First-principles data

With r2SCAN molecular dynamics, we obtain for one impact of a neutral 25 eV H atom on initially bare Si(100), with buckled dimers (p(2×2)), after adding 13.5 F per nm² (incident along the normal, on a line that passes 0.72 Å from F 1.0 Å above the top and 1.81 Å from Si 0.2 Å below the top, slab at 0 K) (remark: the slab is thin for this impact; one trajectory, not a mean) an E_kin of the remaining atoms at the final time step (107 fs) of 1.24 eV, a final potential energy gain after 107 fs of 1.28 eV and an energy dissipated by the damping representing the surrounding solid by the end of the 107 fs run of 1.44 eV.
With r2SCAN molecular dynamics, we obtain for one impact of a neutral 25 eV Ar atom on adsorbate-free Cu(111) (impacting along the normal, in-plane distances 1.39 Å and 1.43 Å from two uppermost Cu atoms, at 0 K) (remark: one trajectory, not a mean) an E_kin of the remaining atoms at the final time step (546 fs) of 4.01 eV, a final potential energy gain after 546 fs of 5.92 eV and an energy dissipated by the damping representing the surrounding solid by the end of the 546 fs run of 13.94 eV.
With r2SCAN molecular dynamics, we obtain for one impact of a neutral 50 eV Ar atom on clean Si0.5Ge0.5(100) p(2x2) slab with tilted dimers (incident along the normal, aimed at a point 0.1 Å from the highest Si atom, on a line that passes 0.10 Å from Si 0.9 Å below the top and 1.97 Å from Ge 3.1 Å below the top, slab at 0 K) (remark: the slab is thin for this impact; one trajectory, not a mean) an E_kin of the remaining atoms at the final time step (592 fs) of 6.13 eV, a final potential energy gain after 592 fs of 20.80 eV and an energy dissipated by the damping representing the surrounding solid by the end of the 592 fs run of 19.65 eV.
With r2SCAN molecular dynamics, we obtain for one impact of a neutral 25 eV Xe atom on clean (-111) surface of monoclinic HfO2 (incident normal to the surface, aimed at a point 0.1 Å from the highest Hf atom, on a line 1.69 Å from O at the top and 0.10 Å from Hf 0.9 Å under the top, slab at 0 K) (remark: the total energy wasn't well conserved; one trajectory, not a mean) an E_kin of the remaining atoms at the final time step (493 fs) of 7.12 eV, a final potential energy gain after 493 fs of 8.06 eV and an energy dissipated by the damping representing the surrounding solid by the end of the 493 fs run of 7.89 eV.
Calculations on one impact of a neutral 25 eV Ar atom on unhydroxylated α-quartz SiO2(0001) terminated by siloxane bridges (incidence along the surface normal, lateral distance 1.66 Å to an O atom at the top and 1.59 Å to an O atom 0.2 Å below the top, slab temperature 0 K) with r2SCAN molecular dynamics (remark: one trajectory, not a mean) yield an E_kin of the remaining atoms at the final time step (534 fs) of 2.56 eV, a final potential energy gain after 534 fs of 4.93 eV and an energy dissipated by the damping representing the surrounding solid by the end of the 534 fs run of 17.86 eV.
Calculations on one impact of a neutral 50 eV Ar atom on adsorbate-free Mo(110) (0° off normal, aimed 0.1 Å from the uppermost Mo, initial line of flight 0.10 Å from top Mo and 1.47 Å from Mo at depth 2.1 Å, T_sub = 0 K) with r2SCAN molecular dynamics (remark: one trajectory, not a mean) yield an E_kin of the remaining atoms at the final time step (579 fs) of 6.54 eV, a final potential energy gain after 579 fs of 10.97 eV and an energy dissipated by the damping representing the surrounding solid by the end of the 579 fs run of 21.32 eV.
Calculations on one impact of a neutral 25 eV Ne atom on single layer of MoS2 (incident along the normal, aimed at a point 0.1 Å from the highest Mo atom, on a line that passes 1.77 Å from S at the top and 1.80 Å from S at the top, slab at 0 K) with r2SCAN molecular dynamics (remark: one trajectory, not a mean) yield an E_kin of the remaining atoms at the final time step (701 fs) of 8.12 eV, a final potential energy gain after 701 fs of 4.71 eV and an energy dissipated by the damping representing the surrounding solid by the end of the 701 fs run of 4.00 eV.
With r2SCAN molecular dynamics, we obtain for one impact of a neutral 80 eV Ar atom on graphite(0001) slab (incident along the surface normal, impact point 0.1 Å from the centre of the widest gap among the topmost atoms, path 1.32 Å from one top C and 1.36 Å from another top C, substrate at 0 K) (remark: the whole top sheet rose, which only so small a cell allows; one trajectory, not a mean) an E_kin of the remaining atoms at the final time step (701 fs) of 32.84 eV, a final potential energy gain after 701 fs of 28.87 eV and an energy dissipated by the damping representing the surrounding solid by the end of the 701 fs run of 19.70 eV.